Computed values

hafnium zirconate (Pc), Y substituting for Hf paired with interstitial H, polar orthorhombic phase, Hf and Zr in alternate (001) planes, charge +1, spin 1/2, about C1 symmetry, nucleus: Hf with 7 O at 2.07 to 2.16 Å and 1 H at 2.42 Å, 3.22 Å from the atom with the most spin / HSE / Voronoi atomic spin population ρ -0.005 electrons / integrated d spin density inside the atomic PAW sphere -0.005 electrons
monoclinic hafnium dioxide (P21/c), La substituting for Hf paired with Sc substituting for Hf, charge -1, spin 1/2, about C1 symmetry, nucleus: Hf with 7 O at 2.02 to 2.30 Å, 3.82 Å from the atom with the most spin / HSE (remark: this charge is never the stable one) / Voronoi atomic spin population ρ 0.003 electrons / p-orbital spin population in the atom's PAW sphere 0.001 electrons / integrated d spin density inside the atomic PAW sphere 0.002 electrons
diamond cubic elemental silicon, Au at a substitutional site paired with Ge at a substitutional site, charge 0, spin 3/2, about C3v symmetry, nucleus: Si with 3 Si at 2.34 Å and 1 Au at 2.42 Å, 2.42 Å from the atom with the most spin, mean of 3 alike / HSE (remark: the ground state is unsure) / Voronoi atomic spin population ρ 0.301 electrons / PAW-sphere s spin population of the atom 0.013 electrons / p-orbital spin population in the atom's PAW sphere 0.107 electrons / integrated d spin density inside the atomic PAW sphere 0.007 electrons
4H-carborundum, Be substituting for C, 4H polytype, charge +1, spin 3/2, on the quasi-cubic site of C, about C3v symmetry, nucleus: Si with 4 C at 1.87 to 1.90 Å, 4.76 Å from the atom with the most spin, mean of 3 alike / HSE (remark: this charge is never the stable one) / Voronoi atomic spin population ρ 0.016 electrons / PAW-sphere s spin population of the atom 0.002 electrons / p-orbital spin population in the atom's PAW sphere 0.008 electrons / integrated d spin density inside the atomic PAW sphere 0.002 electrons
baddeleyite (zirconium oxide), Ta substituting for Zr paired with an O vacancy defect, charge 0, spin 1/2, on the O site with 4 Zr at a mean 2.21 Å, about C1 symmetry, nucleus: Zr with 7 O at 2.04 to 2.27 Å, 3.58 Å from the atom with the most spin / HSE / Voronoi atomic spin population ρ 0.005 electrons / PAW-sphere s spin population of the atom 0.001 electrons / integrated d spin density inside the atomic PAW sphere 0.003 electrons